Computed values

With r2SCAN+rVV10, we obtain for Ba₃SnSi₃Se (#9) a B0 of 36 GPa.
With DFT (r2SCAN), we obtain for YNi₁₁Si (#12) a B0 of 180 GPa.